{"compound": "single He atom inserted into amorphous Ti37Al27C36", "system": "in one cell, at the highest saddle of the easiest endless path, with nearby atoms Al 2.14, Al 2.15, Al 2.20, C 2.24, C 2.35, Ti 2.51, Ti 2.53, Ti 2.95, Ti 3.17, Ti 3.20 Å away, without zero-point energy", "method": "RPBE on rescaled r2SCAN geometries", "remark": "not checked against measurements; a cell of the glass isn't fully settled; the settled glass's own saddles weren't calculated, which makes the barrier unsure; for H in metallic glasses such barriers are mostly above the measured ones; a learned potential made the glass", "activation energy of permeability per atom relative to He gas [eV]": 2.64}
{"compound": "Au diffusion along the coincidence interface of Ir(111) with O-terminated α-quartz SiO2(0001)", "system": "13:4 lattice match, 13.9° rotation, strains of -0.4% and -0.4% in SiO2", "method": "r2SCAN", "remark": "this method missed its lab check; an idealized interface", "relative energy of substitutional Au, referenced to the most stable Au state there [eV]": 0.00, "ΔE(Au_Ir–V_Ir) vs. the lowest-energy Au configuration there [eV]": 0.07, "relative stability of the Au interstitial/interstitialcy (energy above the lowest-energy Au state there) [eV]": 1.03}